{"compound": "BaRu2B2", "space_group": "I4/mmm, tetragonal", "system": "(001)-oriented surface", "method": "r²SCAN", "surface energy per unit area [J m-2]": 0.8}
{"compound": "AcOBr", "space_group": "P4/nmm", "system": "(001) surface", "method": "r²SCAN+D4", "surface energy per unit area [J m-2]": 0.3}